Simulation summary

With ensemble Monte Carlo (on r2SCAN's valleys corrected by HSE06), we obtain for ordered In₀.₅Ga₀.₅P (P4̄m2, tetragonal) (bands: hse06, direction: fastest, kelvin: 600, field: 100, length: 50) an electron mobility along the field by Monte Carlo at 600 K of 1100 cm²/(V s).
Calculations on Ga₂S₃ (Imm2, orthorhombic) (bands: hse06, direction: fastest, kelvin: 600, field: 100, length: 50) with ensemble Monte Carlo (on r2SCAN's valleys corrected by HSE06) yield an electron mobility along the field by Monte Carlo at 600 K of 150 cm²/(V s).